First-principles data

amorphous In-Ga-Zn-O (In:Ga:Zn = 1:3:6), O atom (bonded to 1 Ga and 2 Zn; 3.10 Å from the defect) at interstitial H (charge -1; as a hydroxyl; nearest metals Ga at 2.4 Å, Zn at 2.5 Å, Zn at 2.6 Å, Zn at 2.7 Å and Ga at 2.9 Å) | LAK on r2SCAN geometries (remark: such values missed their lab check; a learned potential made the glass; metals trap two of the electrons, and in HSE06 such forms are almost never as stable as charge +1; includes a lasting rearrangement of the glass; the sign means little, as η is near 1) | oxygen-17 quadrupolar coupling C_Q 4.00 MHz
a-In2O3, O atom (bonded to 3 In; 3.76 Å from the defect) at interstitial H (charge -1; as a hydroxyl; nearest metals In at 2.2 Å, In at 2.4 Å, In at 2.5 Å, In at 3.0 Å and In at 3.4 Å) | r²SCAN (remark: such values missed their lab check; a learned potential made the glass; it may ionize in a larger cell; metals trap two of the electrons, and in HSE06 such forms are almost never as stable as charge +1) | oxygen-17 quadrupolar coupling C_Q 4.52 MHz | electric-field-gradient (EFG) asymmetry η 0.35
InGaZnO4 (amorphous, low density, 4.75 g/cm³), O atom (of a hydroxyl; neighbours Zn at 2.02 Å (which has 4 O), Zn at 2.16 Å (5 O), In at 2.31 Å (3 O); H at 0.966 Å; 0.97 Å from the defect) at interstitial H (charge -1; as a hydroxyl; nearest metals Zn at 2.6 Å, Zn at 2.6 Å, In at 2.7 Å, Ga at 2.8 Å and Ga at 3.1 Å) | HSE06 on r2SCAN geometries (remark: such values missed their lab check; a learned potential made the glass; metals trap two of the electrons, and in HSE06 such forms are almost never as stable as charge +1) | oxygen-17 quadrupolar coupling C_Q -6.64 MHz | electric-field-gradient (EFG) asymmetry η 0.71
amorphous In-Ga-Zn-O (In:Ga:Zn = 4:2:3), O atom (bonded to 2 Ga and 2 Zn; 2.99 Å from the defect) at an O vacancy (charge 0; the missing O was bonded to 2 In and 2 Zn; nearest metals In at 1.7 Å, In at 2.2 Å, Zn at 2.2 Å, Zn at 2.6 Å and In at 3.4 Å) | HSE06 on r2SCAN geometries (remark: such values missed their lab check; a learned potential made the glass) | oxygen-17 quadrupolar coupling C_Q 2.98 MHz
amorphous In-Ga-Zn-O (In:Ga:Zn = 2:1:2), O atom (bonded to 2 In and 1 Zn; 3.92 Å from the defect) at interstitial H (charge -1; as H on metal; nearest metals Zn at 1.6 Å, In at 2.0 Å, Zn at 2.8 Å, Zn at 3.5 Å and Zn at 3.6 Å) | r²SCAN (remark: such values missed their lab check; a learned potential made the glass; usually not the lowest form at this charge) | oxygen-17 quadrupolar coupling C_Q 5.38 MHz | electric-field-gradient (EFG) asymmetry η 0.36
a-Ga2O3, O atom (bonded to 4 Ga; 1.89 Å from the defect) at interstitial H (charge +1; as a hydroxyl; nearest metals Ga at 2.3 Å, Ga at 2.4 Å, Ga at 2.5 Å, Ga at 2.7 Å and Ga at 3.1 Å) | HSE06 on r2SCAN geometries (remark: such values missed their lab check; a learned potential made the glass) | oxygen-17 quadrupolar coupling C_Q 2.86 MHz
amorphous In-Ga-Zn-O (In:Ga:Zn = 1:4:1), O atom (bonded to 3 Ga; 2.86 Å from the defect) at an O vacancy (charge 0; the missing O was bonded to 1 In and 1 Ga; nearest metals Ga at 1.6 Å, In at 1.7 Å, Ga at 2.8 Å, Zn at 3.0 Å and Ga at 3.7 Å) | LAK on r2SCAN geometries (remark: such values missed their lab check; a learned potential made the glass) | oxygen-17 quadrupolar coupling C_Q 5.04 MHz
amorphous In-Ga-Zn oxide (In:Ga:Zn = 3:1:2), O atom (bonded to 1 In, 1 Ga and 1 Zn; 3.95 Å from the defect) at an O vacancy (charge 0; the missing O was bonded to 3 In and 1 Zn; nearest metals Zn at 1.5 Å, In at 2.0 Å, In at 2.4 Å, In at 2.7 Å and In at 3.4 Å) | LAK on r2SCAN geometries (remark: such values missed their lab check; a learned potential made the glass; includes a lasting rearrangement of the glass) | oxygen-17 quadrupolar coupling C_Q -4.53 MHz
amorphous In-Ga-Zn-O (In:Ga:Zn = 2:3:1), O atom (bonded to 2 In and 2 Zn; 3.50 Å from the defect) at an O vacancy holding one H (charge -1; as H on metal; the missing O was bonded to 2 In, 1 Ga and 1 Zn; nearest metals In at 1.5 Å, In at 1.8 Å, In at 2.6 Å, In at 2.8 Å and Ga at 3.4 Å) | LAK on r2SCAN geometries (remark: such values missed their lab check; a learned potential made the glass; metals trap two of the electrons, and in HSE06 such forms are almost never as stable as charge +1; the sign means little, as η is near 1) | oxygen-17 quadrupolar coupling C_Q 1.19 MHz
amorphous In-Ga-Zn-O (In:Ga:Zn = 2:1:3), O atom (bonded to 1 In, 1 Ga and 1 Zn; 3.81 Å from the defect) at an O vacancy (charge +2; the missing O was bonded to 1 In and 2 Zn; nearest metals Zn at 2.2 Å, Zn at 2.3 Å, In at 2.4 Å, Zn at 3.1 Å and In at 3.1 Å) | HSE06 on r2SCAN geometries (remark: such values missed their lab check; a learned potential made the glass) | oxygen-17 quadrupolar coupling C_Q 4.75 MHz
amorphous In-Zn oxide (In:Zn = 1:2), O atom (bonded to 3 In and 1 Zn; 3.20 Å from the defect) at an O vacancy holding one H (charge +1; as H on metal; the missing O was bonded to 3 In and 1 Zn; nearest metals Zn at 2.1 Å, In at 2.1 Å, In at 2.6 Å, In at 3.1 Å and In at 3.2 Å) | r²SCAN (remark: such values missed their lab check; a learned potential made the glass) | oxygen-17 quadrupolar coupling C_Q -1.52 MHz | electric-field-gradient (EFG) asymmetry η 0.73
amorphous In-Ga-Zn-O (In:Ga:Zn = 1:3:2), O atom (bonded to 1 In, 1 Ga and 1 Zn; 2.94 Å from the defect) at interstitial H (charge -1; as H on metal; nearest metals Ga at 1.6 Å, Ga at 2.4 Å, Zn at 2.4 Å, Ga at 2.8 Å and Zn at 2.9 Å) | r²SCAN (remark: such values missed their lab check; a learned potential made the glass; usually not the lowest form at this charge; includes a lasting rearrangement of the glass) | oxygen-17 quadrupolar coupling C_Q 5.32 MHz | electric-field-gradient (EFG) asymmetry η 0.48
amorphous In-Ga-Zn-O (In:Ga:Zn = 3:2:1), O atom (bonded to 1 In, 2 Ga and 1 Zn; 2.13 Å from the defect) at interstitial H (charge -1; as H on metal; nearest metals In at 1.7 Å, In at 2.0 Å, Ga at 2.6 Å, Ga at 2.7 Å and Ga at 3.5 Å) | LAK on r2SCAN geometries (remark: such values missed their lab check; a learned potential made the glass; usually not the lowest form at this charge) | oxygen-17 quadrupolar coupling C_Q -3.36 MHz
amorphous In-Ga-Zn-O (In:Ga:Zn = 5:1:3), O atom (bonded to 4 In; 3.99 Å from the defect) at an O vacancy holding two H (charge 0; as two H on metals; the missing O was bonded to 3 In and 1 Zn; nearest metals In at 1.9 Å, In at 2.5 Å, In at 2.5 Å, Zn at 2.6 Å and In at 3.6 Å) | LAK on r2SCAN geometries (remark: such values missed their lab check; a learned potential made the glass; the sign means little, as η is near 1) | oxygen-17 quadrupolar coupling C_Q 2.82 MHz
amorphous indium zinc oxide with an atomic In:Zn ratio of 1:1, O atom (bonded to 3 In and 1 Zn; to 1 In and 3 Zn without the defect; 1.48 Å from the defect) at interstitial H (charge -1; as a hydroxyl; nearest metals Zn at 2.0 Å, In at 2.4 Å, In at 2.7 Å, In at 2.7 Å and In at 3.0 Å) | HSE06 on r2SCAN geometries (remark: such values missed their lab check; a learned potential made the glass; metals trap two of the electrons, and in HSE06 such forms are almost never as stable as charge +1) | oxygen-17 quadrupolar coupling C_Q 3.45 MHz
amorphous indium zinc oxide with an atomic In:Zn ratio of 1:5, O atom (bonded to 1 In and 3 Zn; 3.48 Å from the defect) at an O vacancy holding one H (charge -1; as H on metal; the missing O was bonded to 4 Zn; nearest metals Zn at 1.8 Å, Zn at 1.9 Å, Zn at 2.2 Å, Zn at 2.8 Å and Zn at 3.4 Å) | LAK on r2SCAN geometries (remark: such values missed their lab check; a learned potential made the glass; it may ionize in a larger cell; metals trap two of the electrons, and in HSE06 such forms are almost never as stable as charge +1) | oxygen-17 quadrupolar coupling C_Q 0.91 MHz